Calculated properties

The (100) surface of NaLiTe (P4/nmm) was studied in r²SCAN+rVV10, where its surface energy equals 0.36 J/m². Ca8Pd (Fm-3m, No. 225) was studied in DFT-r2SCAN, where its contrast of the reflectance between polarisations at 633 nm equals 0 points, its mean ε2 of the transitions between bands from 800 to 2500 nm equals 23.3, its mean absorption of a small sphere in water from 700 to 1350 nm equals 5.1 μm² per μm³ and its mean absorption of a small sphere in water from 400 to 700 nm equals 79.1 μm² per μm³.